According to rev-vdW-DF2, Si-terminated Mo3Si(110) with 20.7 Si per nm² preadsorbed plus adsorbed atomic Br (surface cell area 1.35 nm²) (remark: the surface itself rearranges; the layer rearranges into a lower form than its reference; an adsorbed state may be short-lived; the layer is metastable) has a smallest bond length between Br of the adsorbate and Si of the surface of 2.30 angstrom.